First-principles data

formula & space group & system & functional & remark & result \\
\hline
niggliite (PtSn) & - & Co$_{\mathrm{Sn}}$, 1 out of 16 & SevenNet-l3i5 (machine-learned potential) & - & substitution energy E$_{sub}$ 1.96 eV \\
trigonal PbS$_2$Sn & P3m1 & neutral V$_{\mathrm{S}}$ (next to 3 Pb), supercell of 36 atoms & rVV10 & - & mean radial displacement of the defect's first coordination shell (positive outward) -0.134 Å; maximum atomic displacement in the host lattice 0.148 Å \\
tetragonal AlCuLaSi$_2$ & I-4m2 & neutral La$_{\mathrm{Al}}$, supercell size: 25 atoms, reference: pure elements & HSE & doubtful: it includes the strain energy of another functional's geometry & E$_{form}$ 1.83 eV \\
rhombohedral Ag$_3$KNa$_2$P$_2$ & R-3m & neutral V$_{\mathrm{Na}}$, supercell size: 32 atoms, reference: pure elements & r²SCAN & - & E$_{form}$ 1.89 eV \\
HfNiAuAl & P-3m1 & (10-10) surface, 11.0 Å film & r²SCAN & - & E$_{vac}$ − E$_F$ 3.93 eV \\
orthorhombic InRh$_2$Y$_2$ & Immm & - & PBEsol+DMFT & - & maximum long-time d-shell magnetic moment in the paramagnetic phase 0.029 μ_B; maximum instantaneous local moment of a d shell 1.179 μ_B; quasiparticle mass enhancement 1/Z 1.045 \\
tetragonal Al$_4$As$_4$GaSb & I-4m2 & (100) slab, t$_{film}$ = 6.1 Å & r²SCAN & - & surface energy per unit area 0.82 J/m² \\
cubic CuGaGe & F-43m & - & LDA+SOC & doubtful & electronic density of states near the Fermi level (within about 0.4 eV) 0.340 states/eV per atom \\
τ4-Al$_3$FeSi$_2$ & Pbcn & Sb$_{\mathrm{Si}}$, 1 out of 8 & HSE & - & substitution energy E$_{sub}$ 0.72 eV \\
orthorhombic strontium tellurate & Pbcn & (100) slab, t$_{film}$ = 8.4 Å & TASK & - & valence band maximum below the vacuum level 6.63 eV \\
orthorhombic Co$_2$S$_2$Sc$_7$ & Imm2 & (010) slab, t$_{film}$ = 6.8 Å & HSE & - & calculated band gap 0.00 eV \\
Sc4GaN5 & Immm & (010) surface, 8.9 Å film & DFT-LDA & doubtful: it includes the strain energy of another functional's geometry & surface energy per unit area 1.48 J/m² \\